Computed values

With r²SCAN, we obtain for InZr5N4 (C2/m) (remark: doubtful) a mean NN distance of 2.279 Å and a lattice constant a of 13.99 Å. With GGA-PBEsol, we obtain for SrPtO3 (R-3) a V/N of 14 Å³/atom. Calculations on Sr2SbBr(11-20) surface (R-3m) (11.9 Å film) with BEEF-vdW yield a calculated lowest direct bandgap of 0.624 eV. With LDA, we obtain for SrV3O8(110) surface (C2/m) (4.7 Å film) a max. atomic spin moment m_s of 0.803 Bohr magnetons. Calculations on KNa2P (Pmmn) with PET-OMat-S (machine-learned potential) yield an E_form of -0.3 eV per atom. With HSE, we obtain for the (11-20) surface of Y2Ga2Se (R-3m) (8.2 Å film) a mean density of states in a window of roughly ±0.2 eV centred on E_F of 0.364 states/eV per atom. Calculations on Mg5Rh6Sn (C2/m) with r²SCAN yield a mean density of states in a window of roughly ±0.4 eV centred on E_F of 0.428 states/eV per atom. Calculations on Sr8ZnAg (Cmmm) with GGA-PBEsol yield a mean density of states in a window of roughly ±0.4 eV centred on E_F of 1.089 states/eV per atom, a G_VRH of 10.28 GPa, a modulus of elasticity (Hill average) of 25.60 GPa, a maximum phonon frequency at Γ (simulation cell) of 116.2 cm⁻¹, a mixing energy relative to Sr4Zn and Sr4Ag in the I4/mmm structure of 4.887 meV atom⁻¹ and a VRH Poisson's ratio of 0.244.